First-principles data

clean W(110) surface, N atom (bonded to 2 C and Hf, and to W of the surface) of intact adsorbed HfCp(NMe2)3, at a coverage of 0.88/nm² by r²SCAN+rVV10 (remark: partly dissociated, with a bond stretched by over 18%) → internuclear distance of the nitrogen-carbon bond 1.47 Å, internuclear distance of the nitrogen-hafnium bond 2.26 Å, N–W bond length to the surface 2.21 Å, z − z(top heavy atom of the adsorbate-free surface) 2.4 Å